Computed values

amorphous Si3N4 with 4.3 NH2 and 4.3 NH per nm², F atom (bonded to W, and to Si of the surface) of intact adsorbed WF6, coverage 0.86 per nm²; PBEsol ΔSCF on r²SCAN+rVV10 geometries (remark: its lab check passed, but had no case like this; one small patch, and a learned potential made the glass; the surface is metastable, as it has a lower form; partly dissociated, with a bond stretched by over 18%); F 1s core-electron binding energy (CEBE) from the adsorbate-free substrate's vacuum level on a scale anchored to one measured line: 689.23 eV
GaInZnO4 [No. 160], B-on-Ga substitution (BGa), ordered model, charge +2, B relaxed off the site, no free-carrier scattering, averaged over directions; r²SCAN + T-matrix and Boltzmann transport (remark: this method missed its lab check on dopants that give free carriers; the defect's scattering is probably a little low; the real, disordered material conducts heat much less well); κph (T = 300 K, n_def = 1 × 10¹⁷ cm⁻³): 24.7 W m⁻¹ K⁻¹; 300 K lattice thermal conductivity at a defect density of 1E18 cm-3: 24.6 W m⁻¹ K⁻¹; κph (T = 300 K, n_def = 1 × 10¹⁹ cm⁻³): 23.0 W m⁻¹ K⁻¹; 300 K lattice thermal conductivity at a defect density of 1E20 cm-3: 16.4 W m⁻¹ K⁻¹; lattice thermal conductivity at 300 K for a defect concentration of 1 × 10²¹ cm⁻³: 7.52 W m⁻¹ K⁻¹
bare W(110), reaction Hf(NMe2)4 → C8H23HfN4* + H* (by C-H scission; Hf(NMe2)4 = tetrakis(dimethylamido)hafnium) at a full inhibitor layer of benzenethiol (bound by PhSH → C6H5* + S* + ½ H2; 2.0 per nm²), less one molecule per cell,, 1.48 nm² cell, gas at 10 Pa; transition-state theory on optB88-vdW//r²SCAN+rVV10 (remark: not checked against measurements; assumes that the H is carried off; with estimated vibrations); log10 of net reaction events per site per second at 150 °C, disregarding competing reactions: 3.8; log10 of net reaction events per site per second at 250 °C, disregarding competing reactions: 2.0; log10 of net reaction events per site per second at 350 °C, disregarding competing reactions: 0.6
3C-SiC [No. 216], As-on-C substitution (AsC), charge +1, no free-carrier scattering, 1e20 defects/cm³; PBEsol (partly with r²SCAN force constants) + T-matrix and Boltzmann transport (remark: the same calculation in r2SCAN missed its lab check on dopants that give free carriers; the defect's scattering is probably a little low; may not be converged in the phonon mesh); loss of lattice thermal conductivity (LTC) at 300 K: 58 %; extra thermal resistivity at T = 300 K: 2.8 m K/kW
gas-phase reaction WSCl3⁻ → WCl3⁻ + S; ωB97M-V//ωB97X-D3(BJ) (remark: not checked against measurements); fragmentation energy at 0 K: 5.54 eV
Mo [No. 229], interstitial Cl atom (Cl_i); PBEsol + defect scattering theory; dilute-limit defect resistivity per at.%: 11.4 μΩ cm per at.%
Pt3NaB [No. 191], r2SCAN structure; LAK; ρ₀λ product along a (constant mean free path approximation): 13.8 ×10⁻¹⁶ Ω m²; resistivity–mean free path product for transport along c, constant-λ approximation: 12.8 ×10⁻¹⁶ Ω m²; ratio λ/⟨σ⟩ of mean free path to direction-averaged conductivity (constant λ): 13.5 ×10⁻¹⁶ Ω m²
the gas-phase dissociative ionization e⁻ + AgCl → Ag⁺ + Cl + 2 e⁻; r²SCAN-D4//ωB97X-D3(BJ) (remark: not checked against measurements); reaction threshold energy from thermochemistry at 0 K: 10.98 eV
Co [P63/mmc], B trapped at a vacancy, ferromagnetic, B next to 12 Co, including the vacancy's formation, B taken from B2H6 with release of H2; r²SCAN on rescaled RPBE geometries (remark: not checked against measurements; this functional tends to overestimate metals' moments); solution energy without ZPE correction: 1.07 eV; dissolution energy with RPBE zero-point correction: 0.65 eV
V_O at the 180° (010) DW in polar o-phase HfO2 (Pca2_1), with the tetragonal pattern kept and the polar layers in register, charge +1, defect at (0.25, 0.75, 0.25) of the non-polar parent's cell, 3-fold O site, one defect per 53 Å² of wall, wall moving with oxygen staying in its cation tetrahedron; LDA on r²SCAN+rVV10 geometries (remark: not checked against measurements); pristine-wall migration barrier for the same area of wall: 0.191 eV
gaseous MoO2(OMe)2, name: dimethoxodioxomolybdenum; r²SCAN-D4//ωB97X-D3(BJ) (remark: not checked against measurements); IE_v: 10.17 eV; adiabatic ionisation energy: 9.96 eV; vertical electron affinity: 0.08 eV; adiabatic EA: 1.15 eV; negative-ion vertical detachment energy: 1.95 eV
hydroxylated α-cristobalite SiO2(101) surface with a single-silanol density of 4.9 OH/nm², etch step (*O)2SiF2 + HF(g) + HF(g) → (*O)SiF3 + *OH + HF(g) (HF breaking the Si-O back bond, with a second HF as the proton's relay; once the site has reacted with 1 HF), 1.63 nm² cell; r²SCAN+rVV10 (remark: not checked against measurements); co-adsorption energy of both molecules before reaction (negative if bound): -1.43 eV; reaction energy ΔE = E(separated products) − E(separated reactants): -0.43 eV; reaction energy from the separated reactants to the separated products, at the best site found: -0.50 eV; energy of the adsorbed product state with respect to the separated reactants: -0.96 eV; E_des of the gaseous product: 0.53 eV
adsorbed layer of F atoms on Al-terminated RuAl(100), 1.07 nm² cell; r²SCAN+rVV10//rev-vdW-DF2 (remark: not checked against measurements; the surface itself rearranges; may be far too high, as forms that rebuild the surface were set aside); average formation energy per adsorbate at a coverage of 20.5 nm⁻², relative to gas-phase F2: -4.13 eV; average formation energy per adsorbate at a coverage of 21.4 nm⁻², relative to gas-phase F2: -4.06 eV
initially clean TiN(100) with 11.2 nm⁻² N exchanged for O, reaction N(surface) + 1/2 O2(g) → O(surface) + 1/2 N2(g), 0.71 nm² cell; RPBE//r²SCAN+rVV10 (remark: not checked against measurements; the slab may be too thin); average reaction energy from zero to this coverage: -1.68 eV
Mo atom at the [1-210]-axis symmetric tilt grain boundary on the (10-12) plane of hcp Ru, one solute atom per 0.69 nm²; DFT (r2SCAN) (remark: only its sign was checked against measurements); free-surface minus interface segregation energy per solute atom (Rice-Wang, negative = embrittling), with the solute at its as-cleaved surface site: 0.09 eV; segregation-induced change in ideal work of fracture per unit area, solute staying at its as-cleaved site: 0.02 J/m²
gaseous MoCl(CO)2⁻, triplet, anion of: dicarbonylchloromolybdenum; ωB97X-D3(BJ); distance between the molybdenum and chlorine atoms: 2.419 Å; Mo–C interatomic distance (central atom to ligand): 1.908 Å; C–Mo–C interatomic angle: 71 °; smallest C–Mo–Cl valence angle: 144 °; maximum bond angle θ(C-Mo-Cl): 145 °